compound & symmetry & theory & bulk modulus [GPa] \\
\hline
TaTiS₃Se & P3m1, no. 156 & rVV10 & 44 \\